Computed values

formula	theory	remark	result
RhO2 on 6H-SiC(0001)	r2SCAN meta-GGA	-	energy per unit interface area -4.40 J/m^2
PtSi(100) [Pnma]/NdCd(110) [Pm-3m] stack	r2SCAN+rVV10	-	W_sep 2.82 J/m^2; smallest cross-interface atomic separation 2.59 Å; work function of PtSi minus that of NdCd 1.52 eV
F-43m BN(110) on Pca21 ZrO2(110)	r2SCAN+rVV10 with HSE06 band edges	-	barrier height for holes going from BN to ZrO₂ 2.27 eV; barrier height for electrons going from ZrO₂ to BN 2.57 eV
KHoS₂(10-14) [R-3m] on PbS(110) [Fm-3m]	r2SCAN+rVV10 with HSE06 band edges	4f levels left out	barrier height for holes going from KHoS₂ to PbS -1.10 eV
CoGa(110) [Pm-3m]/Fe₃Al₂Si₃(001) [P-1] stack	r2SCAN+rVV10	this method failed a lab check: work of separation	W_sep 3.30 J/m^2
MoSe₂ monolayer on a VN(100) electrode	r2SCAN+rVV10 with HSE06 band edges	this method failed a lab check: a barrier's change between two contacts, against spectra	n-type Schottky barrier 0.348 eV; p-type Schottky barrier 1.457 eV
P63mc ZnS(10-10) [4H polytype] on Pnma SrV2O6(100)	r2SCAN+rVV10 with HSE06 band edges	-	barrier height for holes going from ZnS to SrV₂O₆ 3.06 eV; barrier height for electrons going from SrV₂O₆ to ZnS 2.30 eV
In₀.₅₆₂₅Ga₀.₄₃₇₅P₀.₃₇₅Sb₀.₆₂₅/Al₀.₃₁₂₅Ga₀.₆₈₇₅P₀.₀₆₂₅Sb₀.₉₃₇₅ heterostructure, coherently strained to (110)-oriented GaSb	HSE06 + SOC	-	barrier height for holes going from In₀.₅₆₂₅Ga₀.₄₃₇₅P₀.₃₇₅Sb₀.₆₂₅ to Al₀.₃₁₂₅Ga₀.₆₈₇₅P₀.₀₆₂₅Sb₀.₉₃₇₅ -0.088 eV; calculated band gap of Al₀.₃₁₂₅Ga₀.₆₈₇₅P₀.₀₆₂₅Sb₀.₉₃₇₅ 0.955 eV
P42/mnm TiO2(100) on Fm-3m GeTe(100)	r2SCAN+rVV10	-	W_sep 0.29 J/m^2; smallest cross-interface atomic separation 2.00 Å; potential step due to the interface dipole 0.74 eV
amorphous Tb0.7Hf0.3O1N0.43 on 4H-SiC	dielectric-dependent PBE0	a learned potential made the glass; 4f levels left out	calculated Eg of the dielectric 3.832 eV
PdSe₂ monolayer on a TaN(110) electrode	r2SCAN+rVV10	the sheet didn't stay whole	Wad (unrelaxed) 4.827 J/m^2; vertical distance between the monolayer and the surface 2.355 Å; contact work function 4.425 eV; vacuum level shift on adding the 2D layer 0.800 eV
Ru(10-10) [P6₃/mmc]/SrTiO₃(100) [Pm-3m] stack	r2SCAN+rVV10	-	smallest cross-interface atomic separation 2.05 Å; potential step due to the interface dipole 0.33 eV